Computed values

[DFT-PBEsol] Nb diffusing through the bulk of bcc Mo (remark: the same calculation in r2SCAN missed its lab check): vacancy-mediated migration barrier of substitutional Nb on Mo sites, as an Nb–vacancy pair = 1.29 eV